| compound | system | method | remark | result |
|---|---|---|---|---|
| SOCl2/a-SiO2 with 4.1 surface OH groups per nm² | undissociated, 0.69 molecules/nm² | r²SCAN+rVV10 | one small patch, and a learned potential made the glass; the surface is metastable, as it has a lower form | shortest hydrogen bond (O-H···O, from the surface's H to the acceptor) 1.89 Å; largest change in S-Cl bond length on adsorption -0.022 Å; largest change in S-O bond length on adsorption 0.014 Å |
| imidazole adsorbed on TiN(111), with a full layer of NH in the places of the next N | coverage 1.08 per nm², intact | r²SCAN+rVV10 | an idealized termination | shortest hydrogen bond (N-H···N, from the adsorbate's H to the acceptor) 2.30 Å; largest change in N-H bond length on adsorption 0.012 Å |